GGA-PBEsol predicts that Cd4Se3Te (Pmm2) (remark: without LO-TO splitting) has a top optical phonon of 185 cm⁻¹.

GGA-PBEsol gives KGdTe2 (R-3m, No. 166) (uniaxially strained by +0.8% along [0001]) a largest spin moment on one atom of 6.955 μB, an energy relative to the unstrained cell of 0.242 meV/atom and a uniaxial stress, positive in tension of 0.279 GPa.

optB88-vdW predicts that CaZnHg4Se4Te2 (Cm, No. 8) (pressure: 4 GPa) has a calculated band gap of 0.26 eV.

HSE12s predicts that ordered Ga0.75Al0.25As0.25Sb0.75 (P3m1, No. 156) has a volume of 27.5 Å³ per atom.

HSE12s gives ZrIr2Pt (P4/mmm) a calculated band gap of 0.00 eV.

DD-RSH-CAM predicts that SrCl2 (Pnma, No. 62) has a calculated band gap of 8.85 eV. In the lab, SrCl2 (Fm-3m) shows a band gap of 7.5 eV.

HSE06 gives Cd3Zn4Se7 (R3m, No. 160) (biaxially strained by +2% in the (0001) plane, cell otherwise fixed) a calculated band gap of 1.66 eV.

HSE06 predicts that Ba2LaRuO6 (R-3, No. 148) (+2% strain along [0001], no Poisson relaxation) (remark: not the ground state) has a mean distance to the nearest neighbour of 2.164 Å, a shortest distance from La to its first shell of neighbours of 2.366 Å and a longest distance from La to its first shell of neighbours of 2.366 Å.

GGA-PBEsol gives Ag2Al (C2/c) a density of states within about 0.2 eV of the Fermi level of 0.303 states/eV per atom, a Drude plasma energy (mean over directions) of 7.792 eV and a resistivity times mean free path, ρλ (mean over directions) of 9.440 10⁻¹⁶ Ω m².

GGA-PBEsol gives Cu4TiTe4 (I-42m, No. 121) (pressure: 8 GPa) (remark: doubtful) a mean electronic relative permittivity of 14.96 and a long-wavelength refractive index (mean over directions) of 3.868.

LDA predicts that CaSiP2 (I-42d, No. 122) (remark: doubtful: it includes the strain energy of another functional's geometry) has an energy of formation of -0.70 eV per atom.

PBEsol+D3(BJ)-ATM gives CsK2P (Fm-3m, No. 225) a hole mass (harmonic mean over directions) of 0.813 m_e, a shear modulus (Hill average) of 12.24 GPa, a Young's modulus (Hill average) of 30.74 GPa, an elastic constant C11 of 32.26 GPa and an elastic constant C12 of 15.40 GPa.

r²SCAN gives SrPtZn2Si (I4mm, No. 107) an energy of formation of -0.61 eV per atom.

PET-OMat-S (machine-learned potential) gives ordered In0.5Al1.5BAs3 (P3m1, No. 156) an elastic constant C44 of 34.43 GPa, a Poisson's ratio (Hill average) of 0.274, a Vickers hardness (empirical estimate) of 5.791 GPa, a longitudinal speed of sound in a polycrystal of 5.314 km/s, a transverse speed of sound in a polycrystal of 2.964 km/s and an elastic Debye temperature of 355.3 K.

GFN1-xTB (tight binding) gives ordered Si0.5Sn0.5 (P-6m2, No. 187) a volume of 27.2 Å³ per atom.

MACE-MPA-0 (machine-learned potential) predicts that Ga3BP3Sb (Amm2, No. 38) has a shear modulus (Hill average) of 28.90 GPa, a Young's modulus (Hill average) of 75.87 GPa, a Poisson's ratio (Hill average) of 0.312, a Vickers hardness (empirical estimate) of 4.365 GPa, a longitudinal speed of sound in a polycrystal of 4.870 km/s and a transverse speed of sound in a polycrystal of 2.544 km/s.